| crystal | space group | system | experiment | functional | result |
|---|---|---|---|---|---|
| tetragonal Mg$_{3}$Rh$_{8}$In$_{4}$Sn$_{3}$ | P4/mmm, no. 123 | spin polarisation off | - | r2SCAN meta-GGA | density 9.24 g/cm^3; cohesion energy 4.36 eV per atom; Fermi-level density of states 0.268 per eV per atom |
| PbTiO3 | R-3 | - | PbTiO3 (P4mm): density 7.9 g/cm³ (single crystal) | r2SCAN meta-GGA | density 6.15 g/cm^3; ΔE vs. competing phases 20 meV/atom; cohesion energy 5.73 eV per atom |